| Crystal | Space group | Method | Electronic DOS at the Fermi energy [per eV per atom] |
|---|---|---|---|
| Y5P4Se | C2/m, no. 12 | r²SCAN | 0.18 |
| Y6P2Te3Se | C2/m | r2SCAN+rVV10 | 0.32 |
| GaIrMg | I2_12_12_1, no. 24 | r²SCAN | 0.25 |
| AlGa6 | P4/mmm, no. 123 | r²SCAN | 0.36 |
| Rh4Sc3 | R-3, no. 148 | r²SCAN | 0.56 |
| Ga2Pd8P | P4/mmm, no. 123 | r²SCAN | 0.29 |
| Bi4SnIn2Ba2 | C2/m, no. 12 | r2SCAN+rVV10 | 0.41 |
| Y2NiSb2 | P63/mmc | r²SCAN | 0.20 |